SevenNet-l3i5 (machine-learned potential) run on VSnSe₄, two-dimensional (2D) nanosheet, in-plane uniaxial ε = +1%, ⊥ shortest lattice translation finished: strain energy per atom = 0.508 meV per atom, 2D uniaxial stress σ (positive in tension) = 0.406 N/m
DFT-r2SCAN run on BaCaTi₂O₆ (Cm), using the BaSrTi₂O₆ cell parameters finished: theoretical E_g^dir = 2.870 eV
DFT-PBE run on Ti4AlC2Bi (P-6m2), on the lattice of Ti4AlC2Sb finished: theoretical bandgap energy = 0.00 eV
DFT-r2SCAN run on NbMo (R3̄m) finished: atomic volume = 17.2 A^3/atom
DFT-r2SCAN run on SrTi₂ZrO₆ (P4/mmm), at 4 gigapascals finished: density of states within about 0.2 eV of the Fermi energy = 0.481 states/eV per atom
DFT-PBE run on In₂NP (P3m1) finished: a = 3.879 Å, lattice parameter c = 6.443 Å, ρ = 5.432 g/cm^3, avg. NN distance r_NN = 2.296 Å, min. N–1NN distance = 2.192 Å, longest N–X distance (X = first-shell neighbor) = 2.316 Å
DFT-PBEsol run on HgMgSeTe (R3m) finished: bulk modulus B_0 = 42 GPa
MACE-MPA-0 (machine-learned potential) run on Co₂Pt₂TiGe (P6̄m2) finished: atomic volume = 14.2 A^3/atom
DFT-PBE run on V₂STe₂ (P3m1) finished: largest atomic spin magnetic moment = 1.041 Bohr magnetons
DFT (LDA) run on Ge₂SbScTe₅ (P3m1) finished: hole effective mass (harmonic mean over directions) = 0.134 m₀
DFT-PBE run on hexagonal close-packed Ir, biaxial ε_∥ = +1.5%, (112̄0) plane finished: out-of-plane strain ε_⊥ for the (112̄0) orientation = -0.977 %
DFT (LDA) run on MgMnSeTe (Pm), under uniaxial strain of +2% in the [001] direction finished: net magnetic moment μ = 0.00 μB/atom